DFT results

Compound, Space group, System, Method, Remark, Mean atomic volume [Å³/atom]
trigonal Bi4SiTe7, "P-3m1, trigonal", (0001) in-plane biaxial strain of +1.5%, rev-vdW-DF2, -, 33.4
tetragonal Fe8Ru, "I4/mmm, tetragonal", -, PBEsol, doubtful, 10.6
orthorhombic Ga2STe2, "Imm2, orthorhombic", -, PBEsol, -, 27.9
In3GaP3As, Amm2, -, PBEsol, -, 24.6